According to LDA+SOC, SeSi2TeTi2 (P4mm, tetragonal) has a density of states within about 0.2 eV of the Fermi level of 0.214 states/eV per atom.